Within BEEF-vdW, a neutral La-on-Ga antisite in La5Ga2Sn (I4/mcm) (32-atom cell) is found to have a DOS within ~0.4 eV of E_F of 1.153 states/eV per atom.
In₄Si (P1̄) was studied in HISS, where its DOS within ~0.4 eV of E_F equals 0.351 states/eV per atom.
Ag at the Pd position (site 2 of 3) in Ba₂Pd₄As₃Bi (C222) (substituted fraction x = 1/12) was studied in OFR2, where its DOS within ~0.4 eV of E_F equals 0.520 states/eV per atom.
A neutral Al vacancy (next to 12 Al) in TiAl₇ (Fm3̄m) (32-atom supercell) was studied in DFT-HSE06, where its DOS within ~0.4 eV of E_F equals 0.494 states/eV per atom.
FeCo2Ga (Fm-3m) was studied in OFR2, where its DOS within ~0.4 eV of E_F equals 0.371 states/eV per atom, its spin polarization P close to the Fermi level equals 15.91 % and its maximum site-projected spin moment equals 2.780 μ_B.
CuPd₇Ag₁₀ (P1̄) (short dopant–dopant distance) was studied in DFT-r2SCAN, where its DOS within ~0.4 eV of E_F equals 0.326 states/eV per atom and its pair interaction energy E_int (negative values indicate attraction) equals 0.069 eV.
YPt₂Al (R3̄m) was studied in DFT-HSE06, where its DOS within ~0.4 eV of E_F equals 0.399 states/eV per atom.
Ni at the Zn position in CaZnSi (P6₃/mmc) (substituted fraction x = 1/8) was studied in DFT-HSE06, where its DOS within ~0.4 eV of E_F equals 0.205 states/eV per atom.